1. Te-doped InAlP<sub>2</sub> (P4̅m2), 6.25% Te_P, 1.4×10²¹ cm⁻³, periodically doped ordered alloy, neutral impurities, r2SCAN cell parameters from before doping, excluding SOC: HSE06 on r2SCAN geometries (remark: not checked against measurements) separation above the conduction band edge of the valley at 0.21 of the way from Γ to Z, undoped host 0.135 eV, Δ energy of the conduction valley 0.21 of the way from Γ to Z above the CBM, doped vs. undoped 0.073 eV, separation of the R conduction valley above the conduction band edge in the pristine host 0.323 eV, shift on doping of the R conduction valley relative to the conduction band minimum 0.103 eV